Computed values

At the ωB97X-D3(BJ) level, the transition state of the gas-phase silylation TiBr4 + SiH2Cl2 → Ti(SiHCl2)Br3 + HBr (singlet path) shows a length of the breaking Ti–Br bond of 2.66 Å, an order of the breaking titanium-bromine bond from Mayer analysis of 0.60, a length of the breaking H–Si bond of 2.07 Å, an order of the breaking hydrogen-silicon bond from Mayer analysis of 0.10, a Ti-Si distance (forming bond) of 2.63 Å and a Mayer bond order of the forming Ti-Si bond of 0.77.

At the ωB97X-D3(BJ) level, the reactant complex of the gas-phase abstraction TiBr4 + SiH3 → TiBr3 + SiH3Br (doublet) shows a r(Ti–Br) of the scissile bond of 2.30 Å, a Mayer bond index of the Ti-Br bond that the reaction cleaves of 1.21, a r(Si–Br) for the bond made in the reaction of 3.61 Å and a Si–Br Mayer BO (bond made in the reaction) of 0.03.

According to PBE0-D3(BJ), gaseous TiBr has a r(Ti-Br) between the central atom and the ligand of 2.403 Å, an IAO charge on the central Ti of 0.54 e and an atoms-in-molecules (AIM) charge of the central Ti atom of 0.70 e.

At the PBE0-D3(BJ) level, gaseous TiBr(OMe)3 shows a r(Ti-Br) between the central atom and the ligand of 2.396 Å, a r(Ti-O) between the central atom and the ligand of 1.766 Å, an IAO charge on the central Ti of 1.40 e and an atoms-in-molecules (AIM) charge of the central Ti atom of 2.23 e.

According to ωB97X-D3(BJ), the transition state for gas-phase ligand exchange between TiBr4 and Al(C2H5)3 to give Ti(C2H5)Br3 and Al(C2H5)2Br (step 2 of the 2-step path with 2S+1 = 1) has a r(Ti–Br) of the scissile bond of 2.87 Å, a Mayer bond index of the Ti-Br bond that the reaction cleaves of 0.36, a r(Al–C) of the scissile bond of 2.92 Å, a Mayer bond index of the Al-C bond that the reaction cleaves of 0.07, a r(Ti–C) for the bond made in the reaction of 2.07 Å and a Ti–C Mayer BO (bond made in the reaction) of 1.07.

At the ωB97X-D3(BJ) level, the TiBr4 + SiH4 → Ti(SiH3)Br3 + HBr silylation transition state in the gas phase (singlet-state reaction) shows a length of the breaking Ti–Br bond of 2.72 Å, an order of the breaking titanium-bromine bond from Mayer analysis of 0.55, a length of the breaking H–Si bond of 2.06 Å, an order of the breaking hydrogen-silicon bond from Mayer analysis of 0.13, a Ti-Si distance (forming bond) of 2.63 Å and a Mayer bond order of the forming Ti-Si bond of 0.82.

According to ωB97X-D3(BJ), the protonolysis channel of the gas-phase TiBr4 + (CH3)3CNH2 reaction leading to Ti((CH3)3CNH)Br3 + HBr has a Ti–Br bond distance (reacting bond, first reactant) of 2.30 Å, a Mayer bond order (MBO) of the reactive Ti–Br bond in the first reactant of 1.24, a Hirshfeld partial charge on the Ti atom of the first reactant of 0.30 e, a second reactant's reacting H–N bond length of 1.02 Å and a MBO(H–N) for the reacting bond in the second reactant of 0.99.

At the ωB97X-D3(BJ) level, the entrance-channel complex of the protolysis TiBr4(g) + HN(CH3)2(g) → Ti(N(CH3)2)Br3(g) + HBr(g) (2S+1 = 1) shows a r(Ti–Br) of the scissile bond of 2.35 Å, a Mayer bond index of the Ti-Br bond that the reaction cleaves of 1.13, a r(H–N) of the scissile bond of 1.02 Å, a Mayer bond index of the H-N bond that the reaction cleaves of 0.94, a r(Ti–N) for the bond made in the reaction of 2.31 Å and a Ti–N Mayer BO (bond made in the reaction) of 0.42.

At the ωB97X-D3(BJ) level, the transition state for gas-phase ligand exchange between TiBr4 and SiH2I2 to give TiBr3I and SiH2BrI (singlet-state reaction) shows a length of the breaking Ti–Br bond of 2.60 Å, an order of the breaking titanium-bromine bond from Mayer analysis of 0.63, a length of the breaking Si–I bond of 2.71 Å, an order of the breaking silicon-iodine bond from Mayer analysis of 0.64, a Ti-I distance (forming bond) of 2.68 Å and a Mayer bond order of the forming Ti-I bond of 0.85.

At the ωB97X-D3(BJ) level, the gas-phase TS for protolytic formation of TiBr3Cl from TiBr4 and HCl with release of HBr (singlet-state reaction) shows a length of the breaking Ti–Br bond of 2.64 Å, an order of the breaking titanium-bromine bond from Mayer analysis of 0.66, a length of the breaking H–Cl bond of 1.54 Å, an order of the breaking hydrogen-chlorine bond from Mayer analysis of 0.45, a Ti-Cl distance (forming bond) of 2.43 Å and a Mayer bond order of the forming Ti-Cl bond of 0.70.

At the ωB97X-D3(BJ) level, an intermediate of the gas-phase ligand exchange TiBr4 + Al(N(CH3)2)3 → Ti(N(CH3)2)Br3 + Al(N(CH3)2)2Br (singlet, with both the old and the new bonds) shows a r(Ti–Br) of the scissile bond of 2.68 Å, a Mayer bond index of the Ti-Br bond that the reaction cleaves of 0.60, a r(Al–N) of the scissile bond of 1.99 Å, a Mayer bond index of the Al-N bond that the reaction cleaves of 0.53, a r(Ti–N) for the bond made in the reaction of 2.01 Å and a Ti–N Mayer BO (bond made in the reaction) of 0.79.